DFT results

We ran PBEsol on HSE06 geometries on an interstitial F atom adjacent to an interstitial H atom in baddeleyite-type HfO2 (charge +1, spin 1/2, about C1 symmetry, nucleus: Hf with 7 O at 2.05 to 2.24 Å, 3.06 Å from the atom with the most spin) (remark: the isotropic part lacks core polarization) and found that its isotropic hyperfine coupling constant of ¹⁷⁷Hf is -3.99 MHz and its ¹⁷⁷Hf anisotropic hyperfine parameter b (A∥ = a + 2b) is -0.10 MHz.